DFT results

r2SCAN gives (111) cleavage with Cu replacing Ag atoms at the fracture plane in Ag (space group Fm-3m) (Cu areal density 3.42 nm⁻², i.e. 1 per 4 in-plane primitive cells, uncharged cell, interlayer spacing 2.37 Å at the cut) (remark: not checked against measurements) a change in the rigid work of separation per Cu atom (from the pure crystal's) of 0.21 eV, a peak traction (in rigid separation) of 13.1 GPa and a relative change in the peak traction (from the pure crystal's) of 7.2 %.